Calculations on Ia-3 Y2O3(110) on Fm-3m Pt(110) with r²SCAN+rVV10 (remark: this method missed its lab check) yield a film's static dielectric constant along the surface normal of 12.5. Calculations on BaF2 (111) grown on cubic TaN (100) with r²SCAN+rVV10 (remark: this method missed its lab check) yield a film's static dielectric constant along the surface normal of 7.38. With r²SCAN+rVV10, we obtain for β-Si3N4 grown on Si (111) (remark: not checked against measurements) a film's static dielectric constant along the surface normal of 7.70. With r²SCAN+rVV10, we obtain for P63/mmc BN(0001) on Fm-3m Ni(111) (remark: this method missed its lab check) a film's static dielectric constant along the surface normal of 3.27. With r²SCAN+rVV10, we obtain for R-3m YOF(0001) on graphene (remark: this method missed its lab check) a film's static dielectric constant along the surface normal of 11.3. Calculations on hexagonal Si3N4 (0001) grown on Mo (111) with r²SCAN+rVV10 (remark: this method missed its lab check) yield a film's static dielectric constant along the surface normal of 7.78. With r²SCAN+rVV10, we obtain for YOF (0001) grown on Nb (100) (remark: this method missed its lab check) a film's static dielectric constant along the surface normal of 11.3. With r²SCAN+rVV10, we obtain for SiO2 (101) (P41212) grown on 1L HfSe2, which rearranged (remark: this method missed its lab check) a film's static dielectric constant along the surface normal of 4.05. Calculations on LaScO3 (100) grown on Pd (110) with r²SCAN+rVV10 (remark: this method missed its lab check) yield a film's static dielectric constant along the surface normal of 27.7. Calculations on ferroelectric orthorhombic HfO2 (210) grown on Ti (0001) with r²SCAN+rVV10 (remark: this method missed its lab check) yield a film's static dielectric constant along the surface normal of 19.9. With r²SCAN+rVV10, we obtain for cubic ZrO2 (111) grown on 1L HfS2 (remark: it rests on a soft mode; this method missed its lab check) a film's static dielectric constant along the surface normal of 37.4. Calculations on SiO2 (101) (P41212) grown on WN (0001) with r²SCAN+rVV10 (remark: this method missed its lab check) yield a film's static dielectric constant along the surface normal of 4.08.